Measurements on GeS2 (phase not stated) find a band gap of 3.4 eV. germanium disulphide (Fdd2) was studied in PBE0, where its calculated max. energy gap near E_F equals 4.263 eV and its calculated electronic gap between occupied and empty levels equals 4.263 eV.
MgZrPtPd (F-43m) was studied in EAM (force field), where its bulk modulus equals 165 GPa.
Ba2PrSbO6 (R-3) was studied in MGGAC, where its maximum site-projected spin moment equals 1.845 μ_B.
Within HSE, a (0 1 0)-oriented Nb2TiC3 surface (C2/m) (9.3 Å thin film) is found to have a density of states N(E) averaged over approximately E_F ± 0.2 eV of 0.305 states/eV per atom.
The (001) surface of ScMnGe (P4/nmm) (6.7 Å film) was studied in optB86b-vdW, where its density of states N(E) averaged over approximately E_F ± 0.2 eV equals 0.340 states/eV per atom, its spin polarisation near the Fermi level equals -86.15 % and its maximum site-projected spin moment equals 1.961 μ_B.
Within rVV10, a neutral tellurium-site vacancy (site 1 of 5) in TiMo3Se3Te5 (P1) (24 atoms/cell) (remark: doubtful: it relaxed to a cell whose proportions differ from the given one's by over 8%) is found to have a density of states N(E) averaged over approximately E_F ± 0.4 eV of 0.579 states/eV per atom.
A neutral H interstitial in Fe2Ni9Cu (P4/mmm) (48-atom cell, from the pure elements) was studied in BEEF-vdW (remark: doubtful: it includes the strain energy of another functional's geometry), where its ΔE_f equals 0.37 eV.
The neutral lithium interstitial in ordered ScP0.5As0.5 (R-3m) (28 atoms/cell) was studied in r²SCAN, where its density of states N(E) averaged over approximately E_F ± 0.4 eV equals 0.139 states/eV per atom.